1. Si dangling bond back-bonded to three Si atoms, plus added NH$_{2}$, near the Si$_{2}$N$_{2}$O/Si(001) interface, depth in Si = 1.0 Å, relative to interface 2: DFT (r2SCAN) (remark: one site in one model; the site was built around H, so may be tight; a lower structure may be missing; the passivant also bonds to other atoms; its depth differs with its charge; not checked against measurements) ΔE$_{rxn}$ for passivation against N$_{2}$ and H$_{2}$ molecules at a mid-gap E$_{F}$ of Si (negative exothermic) -1.59 eV, passivation energy with NH$_{3}$, releasing 1/2 H$_{2}$ (negative if exothermic, Fermi level at Si midgap) -0.60 eV